Calculated properties

[r2SCAN meta-GGA] single oxygen vacancy with an added NH unit near the amorphous SiO₂/amorphous InGaZnO₄ heterointerface, 2.2 Å into the amorphous InGaZnO4 from interface 1 (remark: one site in one model; a lower structure may be missing; not checked against measurements): ΔE of passivation exchanging atoms with molecular N₂ and H₂ (negative means exothermic), EF = midgap of amorphous InGaZnO₄ = 0.28 eV, energy of the passivation reaction with NH₃ that releases H₂ (negative = exothermic), EF at midgap of amorphous InGaZnO₄ = 1.27 eV
[HISS] O vacancy with added NH near the interface of orthorhombic HfO₂(100) on amorphous SiO₂, 0.7 Å into the orthorhombic HfO2 from interface 1 (remark: one site in one model; a lower state of another sort isn't counted; not checked against measurements): passivation reaction energy (negative if exothermic) exchanging atoms with N2 molecules and H2 molecules (Fermi level at mid-gap of orthorhombic HfO2) = 0.37 eV, passivation reaction energy (negative if exothermic) from NH3, releasing H2 (Fermi level at mid-gap of orthorhombic HfO2) = 1.60 eV
[r2SCAN meta-GGA] As dangling bond (backed by one As, one Ga and one In) with added NH₂ near the interface of Al₂O₃ on As-terminated In₀.₅Ga₀.₅As(001), 0.9 Å into the In0.5Ga0.5As from interface 1, the upper As-terminated (001) face of In0.5Ga0.5As against Al2O3 (remark: one site in one model; the site was built around H, so may be tight; a lower structure may be missing; the passivant also bonds to other atoms; its depth differs with its charge; not checked against measurements): ΔE of passivation with N₂ and H₂ molecular references at EF = E_midgap(In₀.₅Ga₀.₅As), negative = exothermic = -1.25 eV, passivation energy E_pass (NH₃ in, 1/2 H₂ out, negative = exothermic) at midgap Fermi level of In₀.₅Ga₀.₅As = -0.26 eV
[HSE06 hybrid DFT] Ga dangling bond with three N back-bonds and added NH₂ near the Si₃N₄ interface on the polar faces of GaN, 0.6 Å into the GaN from interface 1, the Ga face, (0001), of GaN against Si3N4 (remark: one site in one model; the site was built around H, so may be tight; a lower structure may be missing; the passivant also bonds to other atoms; its depth differs with its charge; not checked against measurements): ΔE of passivation with N₂ and H₂ molecular references at EF = E_midgap(GaN), negative = exothermic = -2.01 eV, passivation energy E_pass (NH₃ in, 1/2 H₂ out, negative = exothermic) at midgap Fermi level of GaN = -0.90 eV
[r2SCAN meta-GGA] an O vacancy with added NH near the interface of amorphous HfO2 on amorphous InGaZn4O7, 0.6 Å into the amorphous InGaZn4O7 from interface 1 (remark: one site in one model; a nearby site is lower; a lower state of another sort isn't counted; includes a wider rearrangement of the stack; a lower structure may be missing; the passivant doesn't stay bonded at the defect; an unsure charge correction; its depth differs with its charge; not checked against measurements): ΔE of passivation exchanging atoms with molecular N₂ and H₂ (negative means exothermic), EF = midgap of amorphous InGaZn₄O₇ = -0.64 eV, energy of the passivation reaction with NH₃ that releases H₂ (negative = exothermic), EF at midgap of amorphous InGaZn₄O₇ = 0.35 eV
[r2SCAN meta-GGA] a Si dangling bond (backed by three Si) with added NH2 near the interface of nitrided SiO2 on Si(001), 1.4 Å into the Si from interface 1 (remark: one site in one model; the site was built around H, so may be tight; a lower structure may be missing; its depth differs with its charge; not checked against measurements): passivation reaction energy (negative if exothermic) exchanging atoms with N₂ molecules and H₂ molecules at a Fermi level at mid-gap of Si = -2.25 eV, E(products) − E(reactants) for passivation by NH₃ yielding 1/2 H₂, with εF at silicon midgap = -1.26 eV